First-principles data

Ga2SeS, free-standing 2D crystal
functional: PBE
remark: doubtful
CBM depth below vacuum: 4.18 eV

Ba3SnO4, sheet
functional: SCAN
remark: doubtful
CBM depth below vacuum: 2.29 eV

PbTiBr6, free-standing 2D crystal
functional: LDA
CBM depth below vacuum: 5.37 eV

SnGeSb4Te8, free-standing 2D crystal
functional: HSE06
remark: doubtful
CBM depth below vacuum: 4.98 eV

In8Te4Se3S, free-standing 2D crystal, +1.5% biaxial strain in its plane
functional: PBEsol
remark: doubtful
CBM depth below vacuum: 4.35 eV

MoSSe, free-standing 2D crystal, +2% biaxial strain in its plane
functional: rSCAN
CBM depth below vacuum: 4.56 eV

SnSiS2Se2, free-standing 2D crystal, +3% biaxial strain in its plane
functional: PBEsol
remark: doubtful
CBM depth below vacuum: 6.06 eV

InGaTe2, sheet
functional: r2SCAN
remark: doubtful
CBM depth below vacuum: 3.89 eV

stannous oxide, free-standing 2D crystal, -1% biaxial strain in its plane
functional: PBEsol
CBM depth below vacuum: 2.60 eV

ZrSSe, free-standing 2D crystal
functional: optB88-vdW
remark: doubtful
CBM depth below vacuum: 5.33 eV

CoNiBr4, free-standing 2D crystal, +1.5% biaxial strain in its plane
functional: PBE
CBM depth below vacuum: 5.63 eV

InGaSe2, free-standing 2D crystal
functional: PBE
remark: doubtful
CBM depth below vacuum: 4.41 eV